{"formula": "strontium calcium vanadium oxide (Sr₂CaV₂O₈)", "sg": "#166", "case": "electron transport", "xc": "HSE06+SOC", "Seebeck coefficient S at room temperature and doping concentration 1e+18 cm⁻³ [μV/K]": -675, "Seebeck coefficient S at room temperature and doping concentration 1e+19 cm⁻³ [μV/K]": -477, "Seebeck coefficient S at room temperature and doping concentration 1e+20 cm⁻³ [μV/K]": -282, "Seebeck coefficient S at room temperature and doping concentration 1e+21 cm⁻³ [μV/K]": -109}
{"formula": "Rb₂SiAs₂", "sg": "#72", "case": "electron transport", "xc": "r²SCAN+SOC", "Seebeck coefficient S at room temperature and doping concentration 1e+18 cm⁻³ [μV/K]": -546, "Seebeck coefficient S at room temperature and doping concentration 1e+19 cm⁻³ [μV/K]": -350, "Seebeck coefficient S at room temperature and doping concentration 1e+20 cm⁻³ [μV/K]": -170, "Seebeck coefficient S at room temperature and doping concentration 1e+21 cm⁻³ [μV/K]": -79}
{"formula": "niobium oxide (Nb₂O₃)", "sg": "#15", "case": "electron transport", "xc": "r²SCAN+SOC", "remark": "The undoped crystal's own electrons and holes change the coefficient by 10 μV/K or more up to 10²¹ per cm³ at 300 K, up to 10²¹ at 600 K and up to 10²¹ at 900 K, and the second set's often at heavier doping and lower temperature too. Those values, of which some even have their sign reversed, hang on the overlap, and on giving electrons and holes the same relaxation time. r2SCAN can close a real gap. HSE06 gives these bands no gap", "Seebeck coefficient S at T = 600 K and doping concentration 1e+18 cm⁻³ [μV/K]": 0, "Seebeck coefficient S at T = 600 K and doping concentration 1e+19 cm⁻³ [μV/K]": 0, "Seebeck coefficient S at T = 600 K and doping concentration 1e+20 cm⁻³ [μV/K]": 0, "Seebeck coefficient S at T = 600 K and doping concentration 1e+21 cm⁻³ [μV/K]": -3}
{"formula": "Ba₂AgCuS₂F₂", "sg": "#115", "case": "electron transport", "xc": "HSE06+SOC", "Seebeck coefficient S at room temperature and doping concentration 1e+18 cm⁻³ [μV/K]": -371, "Seebeck coefficient S at room temperature and doping concentration 1e+19 cm⁻³ [μV/K]": -184, "Seebeck coefficient S at room temperature and doping concentration 1e+20 cm⁻³ [μV/K]": -55}
{"formula": "cristobalite-type BPO₄", "xc": "r²SCAN", "CBM shift per unit temperature at room temperature excluding lattice expansion [meV/K]": -0.39, "zero-point renormalization of the conduction band minimum at fixed lattice parameters [meV]": -355, "CB edge energy shift ΔEc at room temperature excluding lattice expansion [meV]": -416}
{"formula": "TaO(PO₄)", "sg": "#9", "xc": "r²SCAN", "refractive index for polarisation parallel to the b-axis": 1.804, "RI for light linearly polarised in the direction θ = 61° (from z), φ = 180° (from x)": 1.855, "RI for light linearly polarised in the direction θ = 29° (from z), φ = 0° (from x)": 2.085}
{"formula": "sodium thulium sulfide (NaTmS₂)", "sg": "#166", "xc": "HSE", "high-frequency relative permittivity": 4.61, "index of refraction": 2.15, "double refraction": 0.237, "reflectance in the transparent region below the gap": 0.133, "electronic part of the polarisability (αel) [Å³ per formula unit]": 11.4}
{"formula": "zinc gallium vanadium oxide (Zn₂GaV₃O₈)", "sg": "#148", "xc": "r²SCAN+U", "rms vibrational amplitude of zinc along a single axis at T = 298 K [angstrom]": 0.071, "rms vibrational amplitude of gallium along a single axis at T = 298 K [angstrom]": 0.062, "rms vibrational amplitude of vanadium along a single axis at T = 298 K [angstrom]": 0.060, "rms vibrational amplitude of oxygen along a single axis at T = 298 K [angstrom]": 0.068}